Calculated properties

| Compound | Space group | Method | Result |
|---|---|---|---|
| CsZnSbTe3 | Cmcm, orthorhombic | r2SCAN+rVV10 | 5p-projected electron count per Cs site in the occupied bands 6.0; occupied Cs 5p band center relative to the Fermi level -8.90 eV; 3d-projected electron count per Zn site in the occupied bands 10; occupied Zn 3d band center relative to the Fermi level -7.07 eV; 5s-projected electron count per Sb site in the occupied bands 1.9; occupied Sb 5s band center relative to the Fermi level -8.79 eV |
| Bi25FeO39 | R3 | r2SCAN+U | effective mass of electrons in the (001) plane 0.93 mₑ; electron effective mass along c 0.85 mₑ |
| Ti2FeCo2IrAl2 | P-4m2, tetragonal | DFT (r2SCAN) | size of the spin moment per iron atom with spin-orbit interaction included 1.06 μ_B; net μ_spin (SOC) 0.42 μB per formula unit |
| ordered YTe0.25Se0.5S0.25 | P2/m, monoclinic | DFT (r2SCAN) | stiffness matrix element C46 28.6 GPa |